Relaxed structures from a DFT study of an In dangling bond (backed by two P and one O) near the interface of Al2O3 on In-terminated InP(001)

They can include metastable forms and reference structures, such as a clean host or a free molecule. Learned potentials proposed many of the starting structures, and made any amorphous part.

A reaction's end (Al58H3In56O98P48, charge +1), relaxed in r2SCAN:
263
Lattice="11.8136 0 0 0 11.8136 0 0.3338 0.4991 31.6408" pbc="T T T"
In 0.345 0.139 0.026
O 7.317 10.526 0.004
In 6.427 5.575 0.059
In 9.026 3.065 0.227
In 2.688 3.226 0.209
In 11.546 6.172 0.172
In 8.738 9.111 0.608
H 6.768 0.952 0.993
In 2.745 9.101 1.048
P 4.456 4.645 1.545
P 7.265 7.391 1.743
P 10.458 10.655 1.686
P 1.427 1.671 1.791
P 7.529 1.783 1.843
P 10.284 4.629 1.764
P 1.312 7.325 1.859
P 4.38 10.581 2.175
In 5.814 3.214 3.187
In 11.775 3.151 3.234
In 3.051 6.018 3.23
In 11.709 9.06 3.227
In 8.987 0.158 3.251
In 8.799 6.062 3.272
In 5.96 8.894 3.344
In 2.798 0.357 3.439
P 1.513 4.584 4.697
P 7.329 4.589 4.738
P 10.304 7.547 4.72
P 7.436 10.503 4.684
P 4.46 1.722 4.762
P 10.332 1.699 4.766
P 4.385 7.541 4.783
P 1.419 10.491 4.753
In 5.945 0.172 6.181
In 11.795 0.197 6.236
In 8.834 3.148 6.231
In 5.906 6.084 6.244
In 11.847 6.093 6.168
In 8.873 9.046 6.222
In 2.929 9.065 6.24
In 2.96 3.164 6.252
P 1.487 1.666 7.693
P 7.384 1.653 7.697
P 4.432 4.629 7.721
P 10.352 4.633 7.659
P 1.469 7.572 7.69
P 7.387 7.584 7.688
P 4.445 10.54 7.67
P 10.332 10.527 7.7
In 2.977 0.204 9.171
In 8.875 0.198 9.185
In 5.925 3.153 9.178
In 11.821 3.158 9.159
In 2.961 6.117 9.176
In 8.895 6.121 9.152
In 5.914 9.067 9.168
In 11.816 9.058 9.172
P 4.445 1.69 10.646
P 10.366 1.675 10.646
P 1.468 4.658 10.635
P 7.417 4.652 10.625
P 4.459 7.572 10.643
P 7.398 10.533 10.646
P 1.476 10.551 10.632
P 10.361 7.579 10.655
In 5.962 0.245 12.114
In 2.961 3.192 12.09
In 8.913 3.197 12.097
In 5.967 6.127 12.14
In 2.943 9.044 12.069
In 8.881 9.057 12.119
In 11.834 0.204 12.157
In 11.836 6.119 12.163
P 4.444 10.524 13.476
P 1.479 1.761 13.583
P 7.444 1.751 13.569
P 4.46 4.639 13.575
P 10.376 4.626 13.639
P 1.494 7.624 13.627
P 7.472 7.568 13.645
P 10.323 10.533 13.616
In 3.017 0.237 14.904
In 2.994 6.114 15.043
In 5.978 9.164 14.97
In 8.908 0.291 15.072
In 5.928 3.171 15.067
In 11.753 9.025 15.121
In 11.832 3.179 15.176
In 8.933 6.063 15.174
P 4.626 1.462 16.441
P 4.596 7.585 16.44
P 1.397 10.736 16.369
P 7.276 10.759 16.471
P 7.406 4.571 16.641
P 1.554 4.697 16.583
P 10.402 1.637 16.662
P 10.473 7.444 16.742
In 2.958 9.12 17.451
In 3.042 2.938 17.638
In 8.818 9.127 17.562
In 6.32 6.452 17.956
In 0.335 0.431 18.191
In 8.841 2.997 18.156
In 6.04 0.355 18.448
In 0.448 6.172 18.433
O 1.477 7.954 18.37
O 7.285 8.124 18.619
O 1.505 2.039 18.779
O 7.781 1.401 19.132
O 4.431 3.328 19.137
H 9.619 4.082 19.26
O 2.642 10.163 19.305
O 8.607 10.248 19.384
O 4.296 0.691 19.742
O 3.388 6.018 19.653
Al 1.279 9.003 19.752
O 5.604 10.253 19.815
O 0.699 4.627 19.9
Al 7.115 9.316 19.932
Al 4.592 4.834 19.975
O 6.074 5.83 19.965
O 11.38 9.354 19.997
O 11.535 11.795 20.119
Al 1.104 2.941 20.226
Al 10.083 10.679 20.338
Al 3.946 10.856 20.31
Al 4.354 2.245 20.718
O 11.716 6.98 20.651
Al 7.953 1.424 20.94
O 11.389 2.49 20.985
O 6.233 2.177 21.102
Al 3.079 6.835 21.121
O 2.25 8.35 21.102
O 2.578 2.96 21.218
O 9.515 0.473 21.342
Al 0.443 5.524 21.387
O 7.143 8.257 21.406
Al 6.188 6.732 21.525
Al 10.937 8.366 21.517
O 4.75 4.03 21.565
O 8.512 3.079 21.67
O 9.547 9.6 21.662
Al 11.348 0.827 21.801
O 3.16 10.673 21.987
Al 10.238 3.282 22.108
Al 6.672 3.69 22.087
O 2.11 5.679 22.126
O 4.529 6.954 22.134
O 7.283 11.954 22.119
O 4.246 1.203 22.321
O 10.919 4.906 22.386
O 1.213 0.924 22.54
O 6.921 5.455 22.532
Al 3.056 4.096 22.58
Al 2.141 9.284 22.624
O 9.827 7.41 22.653
Al 8.436 8.595 22.709
O 0.323 9.091 22.683
Al 5.93 1.097 22.757
Al 8.922 11.514 23.008
Al 2.832 12.17 22.979
O 10.813 11.5 23.25
O 10.941 2.313 23.425
O 6.478 2.702 23.542
Al 10.259 6.033 23.632
O 1.582 3.752 23.754
O 4.135 4.8 23.835
O 2.868 8.14 23.799
Al 1.001 2.064 23.944
Al 3.787 6.6 23.921
O 8.495 9.996 23.907
Al 11.757 10.253 23.988
O 7.565 7.709 24.063
O 8.766 1.122 24.157
Al 7.308 5.988 24.205
O 1.771 10.369 24.247
O 8.952 5.177 24.428
O 6.079 0.46 24.522
O 2.75 1.301 24.512
O 11.719 6.388 24.587
Al 7.263 1.762 24.777
Al 1.162 5.111 24.871
O 5.224 6.817 24.935
Al 10.254 1.627 25.066
Al 2.396 9.018 25.264
Al 8.157 8.957 25.334
O 12.035 1.445 25.407
Al 5.005 4.773 25.388
O 6.777 4.817 25.421
O 2.609 5.943 25.396
O 10.979 9.564 25.411
O 6.326 9.585 25.632
O 9.431 7.577 25.787
Al 8.483 4.117 25.889
Al 11.375 7.785 25.882
Al 3.625 1.545 26.024
O 10.16 3.305 25.951
Al 5.985 11.278 25.962
O 4.524 3.139 26.105
Al 5.393 8.164 26.085
O 7.745 2.501 26.256
O 1.252 8.348 26.396
O 3.732 8.8 26.389
O 9.705 0.446 26.479
O 1.002 4.315 26.465
O 4.493 11.916 26.677
Al 10.281 10.508 26.887
Al 0.709 1.016 27.008
O 8.608 9.694 26.956
Al 2.614 5.142 27.125
O 4.507 5.461 27.096
Al 11.36 3.606 27.227
O 11.145 6.529 27.187
Al 9.389 6.593 27.244
O 12.064 11.197 27.23
O 2.343 1.542 27.293
O 6.564 7.543 27.347
O 6.854 12.08 27.315
O 8.682 5.009 27.443
Al 8.374 1.225 27.537
Al 2.613 8.159 27.782
Al 4.799 3.759 27.867
O 11.472 2.016 28.047
O 1.99 6.48 28.118
Al 7.835 8.761 28.327
Al 5.298 0.511 28.378
O 3.052 3.888 28.383
Al 5.572 6.382 28.352
O 10.891 9.366 28.383
O 4.83 2.18 28.545
Al 0.339 6.131 28.54
O 6.213 4.644 28.634
O 4.199 7.74 28.631
O 8.734 2.622 28.727
O 8.949 7.388 28.709
O 11.635 4.454 28.812
Al 0.389 10.421 28.779
Al 3.016 2.047 28.918
Al 7.938 4.19 28.906
O 2.01 9.593 28.876
O 6.464 9.716 29.006
O 9.035 12.033 29.012
O 3.663 12.034 29.314
Al 10.416 1.299 29.356
Al 10.182 8.32 29.702
Al 5.281 8.62 29.698
O 11.636 7.133 29.805
Al 7.786 11.019 29.833
O 6.33 12.164 29.837
O 8.751 9.493 29.872
O 11.646 11.764 29.853
O 6.092 7.068 30.029
Al 3.007 10.592 29.958
O 1.691 2.187 30.125
Al 0.488 3.483 30.154
O 8.117 4.736 30.631
O 10.843 2.479 30.731
H 4.211 2.939 30.832
O 4.331 9.654 30.775
O 1.213 4.718 31.196
O 2.064 10.888 31.398
O 10.406 8.25 31.493
In 5.654 11.577 31.631

A reaction's end (Al58H3In56O98P48, charge +1), relaxed in r2SCAN:
263
Lattice="11.8136 0 0 0 11.8136 0 0.3338 0.4991 31.6408" pbc="T T T"
O 7.213 10.623 0.016
In 5.912 0.536 0.07
In 11.464 6.204 0.193
In 0.185 11.733 0.193
H 4.281 1.198 0.257
In 9.036 3.062 0.26
In 2.452 3.168 0.303
In 8.553 9.094 0.567
In 2.787 8.99 0.915
H 5.208 10.612 1.241
P 4.414 4.495 1.37
P 7.464 1.694 1.696
P 10.336 10.507 1.747
P 1.32 1.528 1.839
P 10.282 4.609 1.798
P 1.298 7.298 1.828
P 7.2 7.307 1.763
P 4.351 10.288 2.315
In 5.861 3.128 3.09
In 2.992 5.891 3.137
In 8.87 0.139 3.2
In 11.717 8.978 3.247
In 11.699 3.074 3.275
In 8.777 6.009 3.28
In 2.858 0.266 3.4
In 5.934 8.702 3.485
P 4.477 1.682 4.71
P 1.486 4.498 4.678
P 7.288 4.528 4.716
P 10.287 7.486 4.73
P 1.428 10.434 4.732
P 7.411 10.421 4.686
P 10.26 1.6 4.764
P 4.312 7.332 4.811
In 5.919 0.106 6.16
In 11.781 0.126 6.212
In 2.959 3.092 6.222
In 8.79 3.084 6.216
In 11.828 6.02 6.161
In 2.903 8.965 6.218
In 8.869 8.997 6.228
In 5.882 5.965 6.281
P 10.324 4.564 7.642
P 4.418 10.464 7.639
P 1.471 1.605 7.664
P 7.353 1.586 7.689
P 4.403 4.53 7.747
P 1.442 7.5 7.69
P 7.365 7.522 7.673
P 10.328 10.472 7.702
In 11.81 3.101 9.139
In 8.881 6.067 9.138
In 2.96 11.954 9.145
In 8.864 0.149 9.174
In 5.912 3.076 9.194
In 2.946 6.058 9.175
In 5.901 9.015 9.151
In 11.806 9 9.173
P 4.42 1.619 10.644
P 10.355 1.629 10.635
P 1.447 4.605 10.628
P 7.404 4.601 10.616
P 4.446 7.525 10.632
P 10.344 7.525 10.648
P 1.464 10.502 10.623
P 7.383 10.485 10.633
In 5.955 0.197 12.111
In 2.951 3.148 12.079
In 8.909 3.16 12.089
In 5.961 6.087 12.129
In 2.94 9.007 12.062
In 8.872 9.017 12.108
In 11.828 11.979 12.147
In 11.827 6.078 12.157
P 4.436 10.487 13.477
P 1.469 1.727 13.576
P 7.436 1.718 13.559
P 4.45 4.603 13.562
P 10.367 4.592 13.636
P 7.463 7.534 13.636
P 1.486 7.592 13.617
P 10.314 10.499 13.603
In 3.017 12.029 14.899
In 2.995 6.09 15.032
In 5.981 9.138 14.967
In 8.909 0.267 15.06
In 5.927 3.148 15.059
In 11.753 9.004 15.113
In 11.832 3.155 15.17
In 8.929 6.04 15.168
P 4.621 1.449 16.439
P 4.594 7.565 16.435
P 1.391 10.723 16.362
P 7.273 10.746 16.462
P 7.398 4.56 16.636
P 1.552 4.682 16.574
P 10.4 1.617 16.654
P 10.468 7.43 16.734
In 2.965 9.116 17.44
In 3.049 2.937 17.641
In 8.824 9.126 17.558
In 6.328 6.454 17.954
In 8.846 2.994 18.14
In 0.347 0.434 18.186
In 6.045 0.359 18.444
In 0.451 6.176 18.414
O 1.479 7.957 18.36
O 7.286 8.133 18.616
O 1.506 2.049 18.783
O 7.778 1.414 19.13
O 4.435 3.352 19.136
H 9.639 4.078 19.234
O 2.648 10.174 19.285
O 8.61 10.265 19.37
O 3.4 6.049 19.648
O 4.301 0.716 19.738
Al 1.28 9.012 19.738
O 5.608 10.276 19.802
O 0.705 4.649 19.893
Al 7.119 9.334 19.922
Al 4.597 4.859 19.974
O 6.084 5.847 19.966
O 11.384 9.38 19.98
O 11.536 11.82 20.115
Al 1.108 2.963 20.226
Al 10.083 10.704 20.328
Al 3.945 10.879 20.296
O 11.73 7.013 20.645
Al 4.361 2.271 20.718
Al 7.956 1.456 20.937
O 11.392 2.519 20.988
O 6.24 2.214 21.103
Al 3.089 6.868 21.116
O 2.255 8.379 21.094
O 2.583 2.992 21.216
O 9.517 0.503 21.335
Al 0.456 5.556 21.377
O 7.15 8.286 21.401
Al 6.197 6.761 21.522
Al 10.945 8.396 21.508
O 4.753 4.063 21.567
O 9.556 9.624 21.648
O 8.52 3.113 21.664
Al 11.351 0.852 21.788
O 3.156 10.711 21.967
Al 10.244 3.318 22.11
Al 6.685 3.726 22.087
O 2.12 5.711 22.117
O 4.539 6.989 22.128
O 7.29 11.996 22.125
O 4.254 1.235 22.317
O 10.934 4.941 22.379
O 1.212 0.965 22.533
O 6.936 5.49 22.531
Al 3.067 4.133 22.578
O 9.838 7.443 22.647
Al 2.141 9.322 22.609
Al 8.448 8.632 22.704
O 0.324 9.131 22.678
Al 5.937 1.141 22.761
Al 2.831 0.391 22.968
Al 8.925 11.564 23.015
O 10.816 11.542 23.242
O 10.942 2.364 23.438
O 6.493 2.746 23.546
Al 10.283 6.072 23.625
O 1.592 3.795 23.755
O 4.143 4.843 23.836
O 2.874 8.186 23.785
Al 1.001 2.109 23.936
Al 3.798 6.648 23.92
O 8.512 10.036 23.899
Al 11.76 10.298 23.984
O 7.582 7.75 24.059
O 8.77 1.16 24.178
Al 7.341 6.03 24.197
O 1.778 10.422 24.227
O 8.98 5.213 24.423
O 6.075 0.51 24.512
O 2.755 1.349 24.495
O 11.735 6.434 24.586
Al 7.264 1.807 24.797
Al 1.18 5.16 24.869
O 5.236 6.872 24.926
Al 10.263 1.679 25.079
Al 2.406 9.073 25.246
Al 8.17 9.004 25.332
O 12.046 1.488 25.406
Al 5.037 4.816 25.372
O 6.806 4.87 25.419
O 2.622 6.005 25.39
O 10.993 9.624 25.422
O 6.339 9.636 25.617
O 9.451 7.627 25.777
Al 8.514 4.165 25.89
Al 11.392 7.838 25.875
Al 5.984 11.325 25.949
Al 3.643 1.6 25.992
O 10.192 3.353 25.971
O 4.578 3.169 26.099
Al 5.403 8.22 26.076
O 7.771 2.558 26.267
O 1.268 8.405 26.384
O 3.746 8.882 26.362
O 9.737 0.508 26.503
O 1.027 4.379 26.468
O 4.508 11.994 26.672
Al 10.292 10.565 26.911
Al 0.728 1.068 27.003
O 8.623 9.745 26.956
Al 2.64 5.222 27.118
O 4.549 5.509 27.066
Al 11.395 3.67 27.239
O 11.163 6.606 27.199
Al 9.405 6.658 27.243
O 12.078 11.255 27.245
O 2.358 1.621 27.266
O 6.61 7.601 27.313
O 6.872 12.134 27.263
O 8.721 5.06 27.444
Al 8.388 1.249 27.555
Al 4.839 3.819 27.845
Al 2.64 8.234 27.771
O 11.555 2.089 28.096
O 2.01 6.553 28.122
O 3.097 3.96 28.344
Al 5.614 6.44 28.314
Al 7.822 8.821 28.315
Al 5.323 0.585 28.378
O 10.883 9.453 28.431
O 4.859 2.272 28.614
O 6.257 4.697 28.618
Al 0.357 6.218 28.557
O 4.254 7.777 28.551
O 8.789 2.654 28.73
O 8.953 7.457 28.7
O 11.661 4.531 28.818
Al 0.423 10.473 28.788
Al 3.055 2.106 28.867
Al 7.983 4.225 28.892
O 2.037 9.662 28.858
O 6.442 9.795 28.978
O 9.064 12.046 29.024
O 3.663 12.099 29.255
Al 10.428 1.346 29.358
O 6.45 0.521 29.746
Al 10.164 8.375 29.719
Al 5.277 8.673 29.678
O 11.65 7.225 29.822
O 8.701 9.535 29.911
Al 7.718 11.063 29.852
O 11.71 11.842 29.866
O 6.124 7.127 29.992
Al 3.045 10.67 29.964
O 1.941 2.46 30.229
Al 0.485 3.528 30.151
O 8.143 4.74 30.624
O 10.879 2.508 30.733
O 4.221 9.561 30.725
O 1.097 4.776 31.255
O 2.067 10.897 31.41
O 10.286 8.224 31.514
In 6.76 6.068 31.631

A reaction's end (Al58H3In56O98P48, charge +1), relaxed in r2SCAN:
263
Lattice="11.8136 0 0 0 11.8136 0 0.3338 0.4991 31.6408" pbc="T T T"
O 7.554 10.592 0.01
In 11.506 6.224 0.187
In 0.2 11.728 0.198
In 8.999 3.037 0.25
In 5.966 0.009 0.393
In 2.396 3.267 0.352
In 8.696 9.028 0.665
In 2.88 9.088 0.954
P 4.404 4.552 1.401
P 7.387 1.68 1.688
P 1.342 1.537 1.846
P 10.262 4.622 1.775
P 7.185 7.334 1.772
P 1.354 7.371 1.812
P 10.39 10.545 1.821
P 4.475 10.624 2.041
In 5.83 3.144 3.115
In 8.873 0.201 3.217
In 3.004 5.964 3.163
In 11.713 3.114 3.261
In 8.765 6.026 3.283
In 5.887 8.931 3.338
In 11.768 9.001 3.285
In 2.884 0.245 3.417
P 4.455 1.711 4.738
P 1.492 4.548 4.673
P 7.277 4.553 4.716
P 4.353 7.481 4.731
P 10.289 7.507 4.721
P 7.416 10.48 4.685
P 10.275 1.659 4.767
P 1.439 10.469 4.771
In 5.924 0.152 6.171
In 11.78 0.173 6.219
In 2.951 3.139 6.231
In 8.792 3.127 6.223
In 5.878 6.061 6.224
In 11.827 6.054 6.165
In 2.925 9.006 6.233
In 8.867 9.028 6.21
P 10.327 4.6 7.65
P 1.472 1.647 7.674
P 7.36 1.627 7.697
P 4.414 4.607 7.71
P 1.451 7.534 7.686
P 7.369 7.561 7.666
P 4.431 10.505 7.655
P 10.323 10.505 7.693
In 11.808 3.135 9.149
In 8.879 6.103 9.138
In 2.963 0.178 9.15
In 8.866 0.178 9.176
In 5.908 3.136 9.173
In 2.95 6.092 9.174
In 5.909 9.047 9.157
In 11.808 9.036 9.164
P 4.428 1.666 10.633
P 10.356 1.655 10.64
P 1.454 4.636 10.629
P 7.406 4.635 10.616
P 4.45 7.554 10.635
P 10.349 7.558 10.644
P 1.466 10.531 10.622
P 7.39 10.514 10.639
In 5.955 0.231 12.104
In 2.953 3.174 12.082
In 8.907 3.184 12.089
In 5.961 6.113 12.133
In 2.94 9.032 12.062
In 8.877 9.042 12.111
In 11.83 12.002 12.15
In 11.828 6.105 12.156
P 4.439 10.514 13.472
P 1.472 1.748 13.579
P 7.438 1.739 13.561
P 4.454 4.623 13.566
P 10.37 4.613 13.635
P 1.49 7.612 13.618
P 7.468 7.555 13.638
P 10.319 10.52 13.608
In 3.017 12.045 14.901
In 2.994 6.104 15.036
In 5.981 9.158 14.963
In 8.909 0.284 15.063
In 5.927 3.163 15.062
In 11.754 9.018 15.115
In 11.832 3.172 15.173
In 8.931 6.054 15.17
P 4.626 1.457 16.442
P 4.601 7.576 16.431
P 1.395 10.733 16.364
P 7.277 10.757 16.465
P 7.403 4.566 16.639
P 1.558 4.689 16.58
P 10.401 1.631 16.659
P 10.473 7.439 16.736
In 2.968 9.12 17.435
In 3.053 2.941 17.647
In 8.824 9.129 17.555
In 6.326 6.455 17.956
In 0.344 0.436 18.188
In 8.842 2.995 18.154
In 6.048 0.359 18.449
In 0.453 6.175 18.424
O 1.486 7.954 18.354
O 7.292 8.129 18.616
O 1.512 2.044 18.784
O 7.778 1.411 19.144
O 4.445 3.332 19.143
H 9.626 4.079 19.255
O 2.657 10.167 19.287
O 8.616 10.258 19.374
O 3.408 6.026 19.648
O 4.308 0.702 19.748
Al 1.291 9.007 19.733
O 5.618 10.265 19.808
O 0.71 4.636 19.897
Al 7.127 9.323 19.926
Al 4.609 4.84 19.978
O 6.093 5.834 19.968
O 11.396 9.37 19.982
O 11.539 11.813 20.119
Al 1.115 2.951 20.229
Al 10.09 10.694 20.331
Al 3.956 10.864 20.3
O 11.729 6.994 20.64
Al 4.365 2.251 20.731
Al 7.953 1.442 20.952
O 11.399 2.506 20.993
O 6.24 2.195 21.122
Al 3.095 6.843 21.116
O 2.261 8.355 21.085
O 2.591 2.972 21.22
O 9.517 0.49 21.343
Al 0.455 5.539 21.381
O 7.157 8.272 21.403
Al 6.205 6.745 21.524
Al 10.953 8.382 21.504
O 4.758 4.047 21.573
O 9.565 9.608 21.645
O 8.521 3.097 21.681
Al 11.359 0.841 21.797
O 3.168 10.685 21.967
Al 10.249 3.302 22.116
Al 6.686 3.709 22.1
O 2.122 5.69 22.119
O 4.544 6.963 22.129
O 7.29 11.984 22.151
O 4.254 1.208 22.34
O 10.933 4.926 22.384
O 1.224 0.945 22.545
O 6.934 5.476 22.543
Al 3.072 4.114 22.579
O 9.846 7.429 22.644
Al 2.154 9.296 22.599
Al 8.458 8.618 22.704
O 0.336 9.113 22.674
Al 5.934 1.118 22.791
Al 8.933 11.553 23.021
Al 2.834 12.163 22.992
O 10.826 11.528 23.243
O 10.954 2.344 23.439
O 6.486 2.728 23.561
Al 10.279 6.06 23.63
O 1.607 3.772 23.759
O 4.152 4.814 23.844
O 2.885 8.162 23.777
Al 1.017 2.089 23.945
Al 3.817 6.626 23.928
O 8.525 10.024 23.897
Al 11.775 10.283 23.974
O 7.593 7.745 24.063
O 8.781 1.153 24.178
Al 7.316 6.029 24.214
O 1.798 10.41 24.214
O 8.973 5.211 24.432
O 2.768 1.304 24.526
O 6.088 0.499 24.575
O 11.746 6.416 24.575
Al 7.278 1.796 24.802
Al 1.19 5.144 24.864
O 5.271 6.862 24.909
Al 10.274 1.664 25.081
Al 2.423 9.058 25.233
Al 8.183 8.995 25.33
O 12.055 1.481 25.416
Al 5.047 4.743 25.37
O 6.808 4.832 25.417
O 2.633 5.99 25.384
O 11.014 9.612 25.413
O 6.359 9.637 25.642
O 9.474 7.616 25.762
Al 8.518 4.146 25.887
Al 11.408 7.824 25.862
Al 3.663 1.54 26.024
O 10.197 3.336 25.966
Al 6.01 11.319 26.031
O 4.602 3.109 26.113
Al 5.423 8.209 26.068
O 7.779 2.532 26.279
O 3.762 8.865 26.344
O 1.284 8.387 26.369
O 9.738 0.493 26.504
O 1.042 4.356 26.462
O 4.521 11.953 26.748
O 8.64 9.731 26.946
Al 10.308 10.546 26.899
Al 0.738 1.058 27.012
O 4.562 5.466 27.043
Al 2.657 5.198 27.111
Al 11.404 3.655 27.232
Al 9.424 6.631 27.217
O 11.182 6.579 27.177
O 12.086 11.247 27.241
O 2.369 1.596 27.289
O 6.632 7.567 27.294
O 8.73 5.04 27.432
O 6.872 12.127 27.391
Al 8.404 1.25 27.569
Al 2.651 8.213 27.75
Al 4.858 3.779 27.846
O 11.56 2.077 28.101
O 2.025 6.53 28.11
O 3.118 3.934 28.34
Al 5.627 6.412 28.29
Al 7.844 8.791 28.309
O 10.907 9.432 28.403
Al 5.328 0.541 28.499
Al 0.37 6.2 28.541
O 4.268 7.747 28.515
O 6.266 4.672 28.607
O 4.88 2.243 28.654
O 8.795 2.654 28.741
O 8.976 7.412 28.679
O 11.668 4.517 28.808
O 2.046 9.647 28.833
Al 0.432 10.461 28.782
Al 3.051 2.099 28.888
Al 7.995 4.227 28.893
O 6.452 9.762 28.96
O 9.068 12.054 29.033
O 3.636 12.108 29.321
Al 10.441 1.335 29.371
Al 5.28 8.647 29.649
Al 10.179 8.356 29.683
O 11.667 7.208 29.802
O 8.72 9.486 29.844
Al 7.783 11.028 29.852
O 11.716 11.829 29.867
O 6.124 7.101 29.971
Al 3.032 10.637 29.963
O 6.355 12.187 29.965
Al 0.477 3.527 30.152
O 1.949 2.49 30.253
H 5.373 2.669 30.639
O 8.149 4.756 30.62
O 10.88 2.504 30.74
O 4.217 9.527 30.694
O 1.071 4.806 31.241
H 5.407 2.939 31.343
O 2.045 10.864 31.399
O 10.357 8.236 31.479
In 6.773 6.089 31.628
